First-principles data

* C12H10Br3N3O2 in P-1: r2SCAN+rVV10 volume 11 Å³/atom
* Li2GeAt4 in C2/m: r2SCAN+rVV10 calculated least direct gap 1.80 eV, calculated band gap with spin-orbit coupling 1.18 eV, calculated least direct gap with spin-orbit coupling 1.18 eV
* Pb3SeS2 in C2/c: r2SCAN+rVV10 field gradient Vzz (Se) -1.56 ×10²¹ V/m², field gradient's asymmetry (Se) 0.15
* Y4ZrCo5 in P4/mmm: r²SCAN nearest neighbours (Zr–Co) 2.76 Å, nearest neighbours (Y–Co) 2.89 Å
* C7H7KO6S in P-1: r2SCAN+rVV10 electrons per atom (filled shells, K 3p) 6.0, band centre from the valence band top (filled shells, K 3p) -11.18 eV, electrons per atom (filled shells, H 1s) 0.6, band centre from the valence band top (filled shells, H 1s) -5.98 eV, electrons per atom (filled shells, C 2p) 2.7, band centre from the valence band top (filled shells, C 2p) -4.46 eV
* lanthanum rhodium antimonide (La3RhSb) in Pnma: r2SCAN+rVV10 states at Fermi level with spin-orbit coupling 0.81 per eV per atom
* Sr3Fe2CmO8 in Amm2: r2SCAN+U mean Bader basin volume (Sr) 15.9 Å³, mean Bader basin volume (Fe) 6.9 Å³, mean Bader basin volume (Cm) 17.5 Å³, mean Bader basin volume (O) 13.2 Å³
* K4AgPu3S8 in C2/m: r2SCAN+rVV10 states at the Fermi level 0.49 per eV per atom
* KIn3Cr2O14H6 in R-3m: r²SCAN elastic constant (C11) 103 GPa, elastic constant (C12) 30.9 GPa, elastic constant (C13) 20.6 GPa, elastic constant (C33) 53.6 GPa, elastic constant (C44) 22.4 GPa, elastic constant (C14) -0.8 GPa
* Rb3Y2ScS6 in C2/m: r2SCAN+rVV10 shifted to the HSE06 gap refractive index at 589 nm (perpendicular to the ab plane) 2.20, refractive index at 589 nm (along b) 2.32, refractive index at 589 nm (along a) 2.32
* intermetallic Ca3Ga2 in Immm: r²SCAN (remark: metallic, and in good metals electrons carry most of the heat) bulk over shear modulus 1.51, longitudinal sound speed 4.55 km/s, transverse sound speed 2.70 km/s, mean sound speed 2.99 km/s, Debye temperature 296 K, minimum lattice thermal conductivity 0.61 W/(m K)
* Sr3Na3SbAs2 in P-62m: r2SCAN+rVV10 mean electron effective mass 0.23 m_e
* Na2VBr4 in Cmmm: r2SCAN+U+rVV10 net magnetic moment 0.4 μB/atom
* intermetallic RhPtCu3 in C2/m: r²SCAN magnetisation 0.044 T, spin polarisation at Fermi level -12 %
* intermetallic Ca2NiAu3Al4 in P-4m2: r²SCAN unscreened plasma energy of free electrons 4.84 eV, least unscreened plasma energy over polarisations 2.62 eV, lowest plasmon 11.84 eV, plasmonic quality −ε1/ε2 at 633 nm 0.64, sunlight absorbed by an opaque piece 30 %, daylight through a 10 nm film 31 %
* MgP4O11 in P21/c: r²SCAN electron density of states mass 0.57 m_e, effective density of conduction states at 300 K 1.1e+19 per cm³, distance to the next conduction band 0.10 eV, hole mass 5.4 m_e, hole density of states mass 10 m_e, effective density of valence states at 300 K 7.9e+20 per cm³
* Th2CmO6 in P-3m1: r²SCAN sizes of spin moments (with spin-orbit coupling, Cm) 5.67 μB, net spin moment (with spin-orbit coupling) 5.82 μB per formula unit
* rubidium thallium chromium bromide (Rb3Tl3CrBr8) in C2/m: r2SCAN+U+rVV10 mean Bader charge (Rb) 0.84 e, mean Bader charge (Tl) 0.68 e, mean Bader charge (Cr) 1.30 e, mean Bader charge (Br) -0.73 e
* CoBiSbO6 in P42nm: r2SCAN+U electrons per atom (filled shells, Sb 5s) 0.7, band centre from the Fermi level (filled shells, Sb 5s) -8.76 eV, electrons per atom (filled shells, Sb 5p) 1.0, band centre from the Fermi level (filled shells, Sb 5p) -5.35 eV, electrons per atom (filled shells, O 2p) 5.0, band centre from the Fermi level (filled shells, O 2p) -3.24 eV
* TaCs2I4Cl2 in C2/m: r2SCAN+rVV10 nearest neighbours (Ta–Cl) 2.35 Å, nearest neighbours (Ta–I) 2.83 Å, nearest neighbours (Cs–Cl) 3.63 Å
* yttrium manganese iron germanide (YMnFeGe2) in I-4m2: r²SCAN nearest neighbours (Fe–Ge) 2.46 Å, nearest neighbours (Mn–Ge) 2.46 Å, nearest neighbours (Y–Ge) 3.09 Å
* lithium zinc nickel fluoride (LiZnNiF6) in P42nm: r2SCAN+U shifted to the HSE06 gap refractive index at 589 nm (across c) 1.82, refractive index at 589 nm (along c) 1.69
* strontium yttrium aluminum selenide (SrYAlSe4) in P21/m: r2SCAN+rVV10 density 4.68 g/cm³
* intermetallic Sr2Rh3PdSn4 in P-4m2: r²SCAN plasma frequency 4.02 eV, rms Fermi velocity 4.52 ×10⁵ m/s, resistivity times mean free path 14.8 ×10⁻¹⁶ Ω m², lowest plasma frequency 2.65 eV, highest plasma frequency 4.55 eV, resistivity times mean free path along best axis 11.5 ×10⁻¹⁶ Ω m²